crystal  symmetry  case  method  remark  surface energy σ [J/m²]
CoPt2Ni3  P-3m1  (10-10) face, 4.6 Å film  HSE06  doubtful: it includes the strain energy of another functional's geometry  1.8
TiPd5Cu2  I4/mmm  (100) face, 7.9 Å film  PBEsol  -  2.0
YbNi2Ge2  I4/mmm  (100) face, 8.0 Å film  PBEsol  -  1.5
CaPtAuAl2  P4/nmm  (100) surface, 8.6 Å film  optB88-vdW  doubtful: it includes the strain energy of another functional's geometry  1.2
MgHfBi  P4/nmm  (100) face, 8.7 Å film  LDA  doubtful: it includes the strain energy of another functional's geometry  1.2
Zr4PtGa  I422  (100) face, 6.7 Å film  rev-vdW-DF2  doubtful: it includes the strain energy of another functional's geometry  2.0
GeS2  Fdd2  (010) surface, 15.0 Å film  HISS  doubtful: it includes the strain energy of another functional's geometry  0.3
Pd8AuIn2  Immm  (001) surface, 18.0 Å film  PBEsol  -  1.6